formula	space group	case	method	theoretical electronic band gap [eV]
orthorhombic TlI$_3$ (001) surface	Pnma	9.6 Å thick	HSE12	3.02